DFT results

formula; space group; method; result
SrLaPd; C2/m, monoclinic; r2SCAN meta-GGA; "d_NN(Pd–Pd) 2.90 angstrom; nearest-neighbour bond length d(La–Pd) 3.05 angstrom; nearest-neighbour bond length d(Sr–Pd) 3.19 angstrom"
Sr5LaN4; C2/m, monoclinic; r2SCAN meta-GGA; "nearest-neighbour bond length d(Sr–N) 2.51 angstrom; nearest-neighbour bond length d(La–N) 2.66 angstrom"
RhPdInSn; F-43m, cubic; r2SCAN meta-GGA; "nearest-neighbour bond length d(Pd–In) 2.82 angstrom; nearest-neighbour bond length d(Rh–In) 2.82 angstrom; nearest-neighbour bond length d(Rh–Sn) 2.82 angstrom"
ZnMnS2; P3m1, trigonal; r2SCAN meta-GGA; "nearest-neighbour bond length d(Zn–S) 2.34 angstrom; nearest-neighbour bond length d(Mn–S) 2.38 angstrom"